Computed values

Task: estimate the LDA result for O6 Sr1 Ta2 in C2/m, No. 12.
Answer: energy relative to the P4/mmm phase 69.23 meV per atom

Task: estimate the WC result for Mg3BN3 in P63/mmc.
Answer: energy relative to the P4/mmm phase 3.16 meV per atom

Q: What does HSE give for Pt1 Ta1 in P4/nmm, No. 129 (remark: doubtful: it includes the strain energy of another functional's geometry)?
A: The energy relative to the P4/mmm phase is -22.91 meV per atom.